| Crystal | Space group | Case | Functional | Remark | Result |
|---|---|---|---|---|---|
| bixbyite indium sesquioxide | - | sodium at the indium position ($\mathrm{Na_{In}}$), defect charge -1, S = 1/2, In position (6 × O, d$_{avg}$ = 2.18 Å), ~C1 point symmetry | DD-PBE0 on HSE06 geometries | this charge is never the stable one | spin population summed over all In atoms -0.02 electrons; spin population summed over all Na atoms 0.00 electrons; spin population summed over all O atoms 1.02 electrons |
| a-SiO$_2$/a-InGaZnO$_4$ stack | - | Ga atom (bonded to 4 O at 1.81 to 1.88 Å; 0.7 Å into the amorphous InGaZnO4 from the interface) in a stack | HSE06 ΔSCF | atoms' shifts narrowly missed their lab check; one small model of the interface | E$_B$ − ⟨E$_B$⟩ for Ga 2p (average taken inside the amorphous InGaZnO$_4$) 0.98 eV |
| ionizing collision of an electron with a free GaCl(OH$_2$) molecule producing Ga(OH$_2$) + Cl⁺ + 2e | - | - | CCSD(T)//ωB97X-D3(BJ) | not checked against measurements | E$_{th}$ (thermochemical, 0 K) 17.72 eV |
| a Si dangling bond (backed by two C and one N) with added H near the interface of nitrided SiO2 on 4H-SiC(11-20) | - | 0.7 Å into the 4H-SiC from interface 2 | HSE06 | one site in one model; a lower structure may be missing; this method missed its lab check | energy gain on capture of a free H atom (positive if bound) without change of the charge state 0 3.91 eV; H binding energy E$_b$ (vs. free atom, positive = bound, E$_F$ at the 4H-SiC VBM) 2.50 eV; E$_{bind}$(H) (isolated-atom reference, exothermic positive, E$_F$ at midgap of 4H-SiC) 3.91 eV; binding energy with respect to free atomic hydrogen for a Fermi level at the 4H-SiC conduction-band edge (positive means favourable) 3.54 eV |
| the gas-phase reaction PbCl3 → PbCl2 + Cl | - | - | r²SCAN-D4//PBE0-D3(BJ) | - | bond dissociation enthalpy (BDE) at 298 K 126.7 kJ mol⁻¹ |
| monoclinic HfO2 | P21/c | Be on Hf's site, net spin 0 μB at charge 0 and 1 μB at charge -1, in a metastable form at charge -1 | DD-r²SCAN | it has rearranged away from the named sites; the same atoms are lower as another defect; one charge is never the lowest (negative U); the carrier changes its orbital on the way; one vibration describes it poorly; the host also self-traps holes; such barriers missed their lab check, and real ones can be far lower | classical hole-capture energy barrier from the crossing of the configuration-coordinate curves, initial charge -1 0.57 eV |
| gas-phase dissociative ionization e⁻ + W(CO)5(CNMe) → W(CO)5 + CNMe⁺ + 2 e⁻ | - | CNMe: methyl isocyanide | PBE0-D3(BJ)//ωB97X-D3(BJ) | not checked against measurements | E$_{th}$ (thermochemical, 0 K) 13.46 eV |
| MoNI$_3$* decomposition to MoNI$_2$* + I* over Mo/N-terminated β-Mo$_2$N(001) | - | - | optB88-vdW//rev-vdW-DF2 | this method puts whole depositions too far uphill; the program warned about an electronic state | reaction energy for separately adsorbed reactants and products -0.40 eV |